With RPBE//rev-vdW-DF2, we obtain for the dissociation of adsorbed HCHO into adsorbed HCO and H on (CH₃)₃CN-precovered Mo(110) (2.9 (CH₃)₃CN per nm²) (supercell area of 1.75 nm²) (remark: the clean surface's cell may differ in width) a change in apparent activation energy relative to the clean surface, both measured from the gas phase of 0.45 eV. With rev-vdW-DF2, we obtain for N₂H₄(ads) → NH₂NH(ads) + H(ads) on Ru(101̄5) with 1.2 nm⁻² of preadsorbed 2,3-dimethylbutadiene (1.69 nm² cell, dmbd: 2,3-dimethylbutadiene) (remark: this method missed its lab check on clean surfaces' barriers; the clean surface's cell may differ in width) a change in apparent activation energy relative to the clean surface, both measured from the gas phase of 0.11 eV. Calculations on the CH₃CH(CH₃)OH* → CH₃CH(CH₂)OH* + H* step on the (111) facet of Rh precovered with 1.3 hfac per nm² (1.57 nm² cell, hfac: hexafluoroacetylacetonate) with RPBE//rev-vdW-DF2 (remark: the clean surface's cell may differ in width) yield a change in apparent activation energy relative to the clean surface, both measured from the gas phase of -0.36 eV. With optB88-vdW//rev-vdW-DF2, we obtain for the reaction HCOOH* → COOH* + H* on Ir(211) precovered with 9.1 CO per nm² (1.09 nm² cell) (remark: the same calculation in rev-vdW-DF2 missed its lab check on clean surfaces' barriers; the clean surface's value is doubtful) a change in apparent activation energy relative to the clean surface, both measured from the gas phase of 1.09 eV.